Computed values

crystal; functional; remark; calculated E_g (Tauc) [eV]; refractive index (633 nm)
amorphous In57Si30W13 oxide; r2SCAN with HSE06's shift; a learned potential made the glass; 3.96; 1.878